DFT results

Task: estimate the r²SCAN-L result for Lu substituting for Nb in Nb3Ir in Pm-3n (2.08% Lu).
Answer: density of electronic states g(E) within roughly 0.4 eV on either side of the Fermi level 0.710 states/eV per atom

Q: What does PBEsol+DMFT give for Tl2MoNaF6 in Fm-3m, No. 225?
A: The largest persistent d-electron local moment in the paramagnet is 2.855 Bohr magnetons and the maximum instantaneous local moment of a d shell is 2.954 Bohr magnetons.